* Re2Se3Te (P3m1): PBE+rVV10L net magnetic moment μ 0.08 μB/atom